DFT results

| Crystal | Case | Functional | Remark | Result |
|---|---|---|---|---|
| OH-terminated amorphous HfO2 (6.7 OH nm⁻²) | surface O atom (bonded to O and 2 Hf; 2.2 Å below the adsorbate-free surface's top heavy atom) beside reacted F2 (split into 2 × F (on Hf)), adsorption density 0.84 nm⁻² | r2SCAN on r2SCAN+rVV10 geometries | one small patch, and a learned potential made the glass; other products may be lower; less sure, as electrons probably drifted into a level that the hole pulls down | O Bader charge (core-hole state, incl. hole charge) -0.37 e |
| gaseous trimethoxy(phenyl)silane (SiPh(OMe)3) | C atom (bonded to H and 2 C; C-C 1.39 Å; the lower in binding energy of 2 such; one of 2 alike), single molecule in vacuum | r2SCAN on r2SCAN+rVV10 geometries | - | ground-state partial charge on C from Bader analysis 0.05 e; C Bader charge (core-hole state, incl. hole charge) -1.25 e |
| Al segregated at the Σ3 (111)[1-10] symmetric tilt grain boundary in fcc Cu | solute coverage of one atom per 0.66 nm² | r2SCAN | not checked against measurements | E_seg^FS (substitutional site in bulk Cu → most stable site on either fracture surface, negative = bound) -0.18 eV |
| wurtzite GaN with Gd on 16.7% of the cation sites | stress-free, one quasi-random Ga40Gd8N48 cell, uniform polarization reversal through the layered hexagonal structure | r2SCAN+rVV10 | - | P_s along c (ΔP/2) 120.7 μC cm⁻²; mean displacement of the anion sublattice relative to the cation sublattice 1.246 Å; Z* of an anion averaged over its travel -2.99 e |
| amorphous SiO2 surface with an OH density of 4.1 nm⁻² | 1,2-ethanedithiol adsorbed, simulation cell cross-section 1.45 nm² | transition-state theory on optB88-vdW//r2SCAN+rVV10 | not checked against measurements; one patch of a glass that a learned potential made; the slab has a lower form | Arrhenius activation energy of molecular desorption at 250 °C 0.97 eV; lg(k_des/s⁻¹), molecular desorption, T = 150 °C 5.0; lg(k_des/s⁻¹), molecular desorption, T = 250 °C 7.2; lg(k_des/s⁻¹), molecular desorption, T = 350 °C 8.7; lg(k_des/s⁻¹), molecular desorption, T = 450 °C 9.7 |
| gas-phase dissociation YCp → Y + Cp | - | PBE0-D3(BJ)//ωB97X-D3(BJ) | not checked against measurements; a ground state's spin is unsure; an atom's spin-orbit lowering may be too small | BDE at 0 K 3.97 eV |
| Co(0001) (clean) vs. a-SiO2 (4.1 OH nm⁻²) | initial uptake of MoCl5 after the inhibitor (dimethylamino)trimethylsilane (100 Pa; a full layer wherever it stays), 10 Pa precursor partial pressure | transition-state theory on rev-vdW-DF2//r2SCAN+rVV10 (no better than guessing on published processes) | this method missed its lab check on sticking probabilities; first steps on ideal surfaces, not a film's selectivity; one patch of a glass that a learned potential made; the slab has a lower form; this approach missed its lab check on selectivity; uptake on Co(0001) is rough | log10 of the Co(0001)/SiO2 uptake rate ratio at 250 °C 17.3 |
| gas-phase reaction InMe(OH)2 → InMe(OH) + OH | - | PBE0-D3(BJ) | not checked against measurements | bond dissociation energy at 298 K (as an enthalpy) 351.4 kJ mol⁻¹; ΔrS(298 K, 1 bar) 153 J/(mol K) |
| O vacancy holding two H in amorphous In-Ga-Zn oxide (In:Ga:Zn = 5:1:3) | averaged over sites | DD-PBE0 | a learned potential made the glass; not checked against measurements | lowest barrier for a single H hop between metal atoms, charge state 0 0.84 eV |
| amorphous InGaZnO4 (a-InGaZnO4) | O atom (bonded to 1 In, 1 Ga and 2 Zn at 1.88 to 2.45 Å), defect-free quenched configuration #3 | r2SCAN | such values missed their lab check; a learned potential made the glass | ¹⁷O quadrupolar coupling constant C_Q 1.84 MHz; η_Q 0.30 |
| polar orthorhombic (Pca21) Hf0.5Zr0.5O2 with Ge on 6.25% of the cation sites | (001) film at -2% biaxial strain, one quasi-random Hf15Zr15Ge2O64 cell, single domain, axis 1 the long one and 3 along the polarization as counted from fluorite | r2SCAN+rVV10 | not checked against measurements | elastic stiffness coefficient c11 (Voigt notation) 414 GPa; elastic stiffness coefficient c22 (Voigt notation) 400 GPa; elastic stiffness coefficient c33 (Voigt notation) 421 GPa; elastic stiffness coefficient c23 (Voigt notation) 150 GPa; elastic stiffness coefficient c13 (Voigt notation) 125 GPa; elastic stiffness coefficient c12 (Voigt notation) 179 GPa |
| H interstitial near the amorphous Al2O3/amorphous InGa3Zn2O8 interface | amorphous Al2O3 layer, 1.9 Å away from interface 1, bonded to 1 oxygen when the charge is +1 and to 1 gallium when it is -1 | TASK | one site in one model; the H stays a proton, with its electrons on the stack's own atoms; its depth differs with its charge; the same calculation in HSE06 missed its lab check | U_eff (q = 0) -0.92 eV |